Calculated properties

Compound, Symmetry, Case, Theory, Result
Zr2CoCuSn2, P-4m2, temperature: 300, Boltzmann equation in the hybrid HSE06, orientationally averaged κph at T = 300 K from the BTE with HSE06 force constants 12.33 W/m-K; HSE06 Boltzmann-transport lattice thermal conductivity κl along the poorest-conducting direction at 300 K 10.30 W/m-K; HSE06 Boltzmann-transport lattice thermal conductivity anisotropy (highest/lowest direction) at 300 K 1.30; HSE06-BTE average phonon linewidth normalized by frequency at 300 K 0.63 %; HSE06 BTE fraction of phonon thermal conductivity arising from intermode tunneling at 300 K 1.05 %
Ni2InO4, Fd-3m, -, r2SCAN, site magnetic moment (max.) 1.32 Bohr magnetons; μ_0M_s 0.46 T; absolute value of the spin polarization at EF 100 %; energetic preference for ferromagnetism over the lowest-lying alternative ordering 10 meV per magnetic atom
CuGa3P2Se2, P-4m2, -, "strained cells' levels (r2SCAN, without spin-orbit coupling)", deformation potential constant E1 for electrons 6.5 eV
NiTcO3, R-3, -, r2SCAN+U, mean atomic volume 10.4 Å3/atom
AcNpO4, R-3m, -, r2SCAN+U, frequency of the highest optical mode at q = 0 neglecting LO–TO splitting 604 cm^-1; ratio of strongest-line to total infrared intensity (I_max/I_tot) 55 %; integrated molar absorption coefficient of the strongest IR line 3177 km/mol per formula unit; volume-normalised total infrared band strength 66.15 km/mol per Å³; strongest IR peak wavenumber 267 cm^-1
CuAl2Si2As5, C2, -, r2SCAN, bulk modulus B0 81 GPa
HfNb3C4, P-3m1, (01-13) surface, PBEsol, surface energy σ 2.62 J m-2
Zn4In15GaO4N16, P1, -, r2SCAN+rVV10, modulus of rigidity (G) 52 GPa; Young's modulus E 140 GPa
BaMg4SnSb2, R-3m, "temperature: 900, bands: hse06, carriers: electrons, doping: 19", "strained cells' levels (r2SCAN, without spin-orbit coupling)", deformation potential constant E1 for electrons 2.8 eV
BiAsO3, Pnn2, -, r2SCAN+D4, mean atomic volume 15.6 Å3/atom
Ba2Nd7P6, R-3m, -, r2SCAN+rVV10, enthalpy of formation -1.42 eV atom⁻¹
Na2ZrS3, C2/m, -, B3LYP, calculated minimum direct band gap 3.30 eV; ρ 2.96 g/cm^3; E_compound − E_competing phases -115 meV per atom